First-principles data

Q: What does LAK on r2SCAN geometries give for an O atom (bonded to 1 In and 3 Zn; 2.81 Å from the defect) at an O vacancy holding one H (charge +1; as H on metal; the missing O was bonded to 4 Zn; nearest metals Zn at 1.8 Å, Zn at 1.8 Å, Zn at 2.0 Å, Zn at 2.4 Å and Zn at 3.1 Å) in amorphous In-Zn oxide (In:Zn = 1:2) (remark: such values missed their lab check; a learned potential made the glass)?
A: The C_Q(¹⁷O) is 2.75 MHz.

Task: estimate the HSE06 on r2SCAN geometries result for an O atom (bonded to 1 Ga and 4 Zn; to 1 Ga and 3 Zn without the defect; 3.38 Å from the defect) at interstitial H (charge +1; as a hydroxyl; nearest metals Ga at 2.5 Å, Zn at 2.5 Å, Zn at 2.8 Å, Ga at 3.0 Å and Zn at 3.3 Å) in gallium zinc oxide (amorphous, 1 Ga per 2 Zn) (remark: such values missed their lab check; a learned potential made the glass; includes a lasting rearrangement of the glass).
Answer: C_Q(¹⁷O) -1.33 MHz

Task: estimate the r2SCAN with semicore states result for an O atom (bonded to 2 In and 2 Zn at 1.96 to 2.24 Å) in indium zinc oxide (amorphous, 1 In per 1 Zn) (sample 7, generated by quenching, no defect introduced) (remark: such values missed their lab check; a learned potential made the glass).
Answer: C_Q(¹⁷O) -2.83 MHz

Task: estimate the DFT-r2SCAN result for an O atom (bonded to 3 In and 1 Zn; 2.78 Å from the defect) at an O vacancy holding one H (charge +1; as H on metal; the missing O was bonded to 2 Ga and 1 Zn; nearest metals Ga at 1.7 Å, Zn at 2.1 Å, Ga at 2.8 Å, Zn at 2.9 Å and In at 3.4 Å) in In-Ga-Zn oxide (amorphous, 2:1:2 metal atomic ratio) (remark: such values missed their lab check; a learned potential made the glass; includes a lasting rearrangement of the glass; the sign means little, as η is near 1).
Answer: C_Q(¹⁷O) 1.90 MHz and η (EFG) 0.97

Task: estimate the LAK on r2SCAN geometries result for an O atom (bonded to 2 Ga and 2 Zn; 2.43 Å from the defect) at an O vacancy holding one H (charge -1; as H on metal; the missing O was bonded to 2 Ga and 1 Zn; nearest metals Ga at 1.4 Å, Zn at 1.9 Å, Ga at 2.3 Å, Ga at 3.0 Å and Zn at 3.4 Å) in amorphous InGaZnO4 (a-InGaZnO4) (remark: such values missed their lab check; a learned potential made the glass; it may ionize in a larger cell; metals trap two of the electrons, and in HSE06 such forms are almost never as stable as charge +1).
Answer: C_Q(¹⁷O) 2.07 MHz

Q: What does LAK on r2SCAN geometries give for an O atom (bonded to 1 In and 3 Ga; 2.51 Å from the defect) at an O vacancy with one H 2.7 Å away (charge -1; as H on metal; the missing O was bonded to 1 In and 2 Ga; the metals nearest to the vacant site are Ga at 0.8 Å, In at 2.3 Å, Ga at 2.8 Å, Ga at 3.2 Å and Ga at 3.5 Å) in indium gallium oxide (amorphous, 1 In per 2 Ga) (remark: such values missed their lab check; a learned potential made the glass; metals trap two of the electrons, and in HSE06 such forms are almost never as stable as charge +1)?
A: The C_Q(¹⁷O) is 2.54 MHz.

Task: estimate the HSE06 on r2SCAN geometries result for an O atom (bonded to 2 In, 1 Ga and 1 Zn; 3.56 Å from the defect) at an O vacancy with one H 3.4 Å away (charge -1; as H on metal; the missing O was bonded to 2 In, 1 Ga and 1 Zn; the metals nearest to the vacant site are In at 1.5 Å, In at 1.8 Å, In at 2.6 Å, In at 2.8 Å and Ga at 3.4 Å) in In-Ga-Zn oxide (amorphous, 2:3:1 metal atomic ratio) (remark: such values missed their lab check; a learned potential made the glass; metals trap two of the electrons, and in HSE06 such forms are almost never as stable as charge +1).
Answer: C_Q(¹⁷O) 3.55 MHz

Q: What does LAK on r2SCAN geometries give for an O atom (bonded to 3 In and 1 Ga; 2.38 Å from the defect) at an O vacancy holding one H (charge +1; as H on metal; the missing O was bonded to 2 In and 1 Ga; nearest metals Ga at 2.0 Å, In at 2.1 Å, In at 2.2 Å, In at 3.4 Å and In at 3.6 Å) in indium gallium oxide (amorphous, 2 In per 1 Ga) (remark: such values missed their lab check; a learned potential made the glass; includes a lasting rearrangement of the glass)?
A: The C_Q(¹⁷O) is 1.69 MHz.